{"compound": "Rb2NaBi", "space_group": "P63/mmc", "method": "PET-MAD-S 1.6 (machine-learned potential)", "atomic volume [Å³/atom]": 44}
{"compound": "Pt4GeSi", "space_group": "P4/mmm, tetragonal", "method": "r2SCAN meta-GGA", "unit-cell parameter a [angstrom]": 3.959, "lattice parameter c [angstrom]": 6.146, "mass per unit volume [g/cc]": 15.18, "mean nearest-neighbour distance [angstrom]": 2.480}
{"compound": "Ti2SnN", "space_group": "P63/mmc", "system": "+2% biaxial strain in the (0001) plane", "method": "DFT-LDA", "DOS within ~0.2 eV of E_F [states/eV per atom]": 0.712}
{"compound": "Ba3Te2O9", "space_group": "R-3m", "method": "WC", "remark": "doubtful: it includes the strain energy of another functional's geometry", "ΔH_f [eV atom⁻¹]": -2.0}